DFT results

AlIn<sub>3</sub> (space group R-3m)
functional: DFT (r2SCAN)
nearest-neighbour In–Al distance: 3.06 angstrom
shortest In–In bond length: 3.24 angstrom

Sn<sub>6</sub>Mg<sub>5</sub>Ca (space group Immm)
functional: DFT (r2SCAN)
nearest-neighbour Mg–Sn distance: 3.11 angstrom
nearest-neighbour Ca–Sn distance: 3.24 angstrom

CuRh<sub>5</sub>Sc<sub>2</sub>B<sub>2</sub> (space group P4/mbm)
functional: DFT (r2SCAN)
nearest-neighbour Rh–B distance: 2.17 angstrom
nearest-neighbour Sc–B distance: 2.58 angstrom
nearest-neighbour Rh–Cu distance: 2.59 angstrom

InSbTe<sub>2</sub> (space group P2<sub>1</sub>/m)
functional: r²SCAN+rVV10
nearest-neighbour Sb–Te distance: 2.83 angstrom
nearest-neighbour In–Te distance: 3.11 angstrom

Na<sub>2</sub>FrPS<sub>4</sub> (space group I-42m)
functional: r²SCAN+rVV10
nearest-neighbour P–S distance: 2.05 angstrom
nearest-neighbour Na–S distance: 2.83 angstrom
nearest-neighbour Fr–S distance: 3.51 angstrom

GaMg<sub>4</sub>Sc<sub>5</sub> (space group P4/mmm)
functional: DFT (r2SCAN)
nearest-neighbour Sc–Ga distance: 2.94 angstrom
nearest-neighbour Sc–Mg distance: 3.08 angstrom

Ta2Co3Ni3 (space group Pmmm)
functional: DFT (r2SCAN)
nearest-neighbour Ta–Co distance: 2.52 angstrom
nearest-neighbour Co–Ni distance: 2.53 angstrom
shortest Ni–Ni bond length: 2.54 angstrom

CuK<sub>2</sub>Si<sub>4</sub>O<sub>10</sub> (space group P2<sub>1</sub>/m)
functional: DFT (r2SCAN)
nearest-neighbour Si–O distance: 1.58 angstrom
nearest-neighbour Cu–O distance: 1.92 angstrom
nearest-neighbour K–O distance: 2.69 angstrom